Simulation summary

According to r²SCAN+rVV10, In3S4 (P-43m) has a heat of formation of -0.60 eV atom⁻¹.
According to r²SCAN+rVV10, CdMgSSe (P3m1) has a heat of formation of -1.15 eV atom⁻¹.
According to r2SCAN, beta1-NiZn (P4/mmm) has a heat of formation of -0.25 eV atom⁻¹.
At the HSE06+D3 level, Th3N4 (thorium(IV) nitride) (R-3m) shows a heat of formation of -1.79 eV atom⁻¹. When it is measured, the formation enthalpy is -1290 kJ/mol (298 K).
According to r2SCAN, In8Se (I4/mmm) has a heat of formation of -0.05 eV atom⁻¹.
According to r2SCAN, KSn2 (P-3m1) has a heat of formation of -0.22 eV atom⁻¹.
At the r2SCAN level, HgMgSe4Zn2 (I-42m) shows a heat of formation of -0.84 eV atom⁻¹.
At the r²SCAN+rVV10 level, Bi4Si3O12 (bismuth orthosilicate) (I-43d) shows a heat of formation of -2.23 eV atom⁻¹.
At the r2SCAN level, CrRh3 (Pm-3m) shows a heat of formation of -0.15 eV atom⁻¹.
According to r2SCAN, HfNTa (P3m1) has a heat of formation of -1.20 eV atom⁻¹.
According to r²SCAN+rVV10, LiS2Zr (R-3m) has a heat of formation of -1.77 eV atom⁻¹.
According to r²SCAN+rVV10, AlIn2P3 (Imm2) has a heat of formation of -0.47 eV atom⁻¹.
According to r2SCAN, BaGa2Ir2 (Fddd) has a heat of formation of -0.65 eV atom⁻¹.
At the r2SCAN level, Ni3PdSi4 (P21/m) shows a heat of formation of -0.46 eV atom⁻¹.
According to r2SCAN, Cu3GeS4 (I-42m) has a heat of formation of -0.43 eV atom⁻¹.
At the r²SCAN+rVV10 level, SiS2 (P21/c) shows a heat of formation of -0.75 eV atom⁻¹. When SiS2 (Ibam) is measured, the formation enthalpy is -250.6 kJ/mol (298 K).
At the r2SCAN level, Pr2C2H (C2/c) shows a heat of formation of -0.42 eV atom⁻¹.
According to r²SCAN0, Mg(IO3)2·H2O (P21/c) has a heat of formation of -0.92 eV atom⁻¹.
At the r2SCAN level, K2PbO3 (potassium plumbate) (P63/mcm) shows a heat of formation of -1.40 eV atom⁻¹.
At the r2SCAN level, B (Pnnm) shows a heat of formation of 0.03 eV atom⁻¹. Measurements on B (amorphous) find a formation enthalpy of 0.9 kcal/mol (298 K, relative to crystalline beta boron).
According to rev-vdW-DF2, Al2CaN6Si2Sr (P1) has a heat of formation of -1.43 eV atom⁻¹.
According to HSE06, BaCaO6Ti2 (P4/mmm) has a heat of formation of -3.21 eV atom⁻¹.
According to r2SCAN, Ga2NiZr6 (P-62m) has a heat of formation of -0.45 eV atom⁻¹.
According to r2SCAN, Mg3Ni2Sc2 (Cmmm) has a heat of formation of -0.27 eV atom⁻¹.
At the r²SCAN+rVV10 level, Mg2Ni2Sn (Immm) shows a heat of formation of -0.18 eV atom⁻¹.
At the r²SCAN+U+rVV10 level, Br9Cs3Mo2 (P63/mmc) shows a heat of formation of -1.47 eV atom⁻¹.
According to HSE06, SrLa2Te4 (I-42d) has a heat of formation of -1.89 eV atom⁻¹.
According to r2SCAN, Li3Pd4Sb (I4/mmm) has a heat of formation of -0.54 eV atom⁻¹.
According to r2SCAN, Nd2Rh3Al9 (Cmcm) has a heat of formation of -0.87 eV atom⁻¹.
According to r²SCAN+rVV10, CaPbTe2 (R-3m) has a heat of formation of -1.18 eV atom⁻¹.
According to r2SCAN, CdSnGeAsP (P1) has a heat of formation of -0.11 eV atom⁻¹.
According to r2SCAN, Bi2MgTe4 (R-3m) has a heat of formation of -0.48 eV atom⁻¹.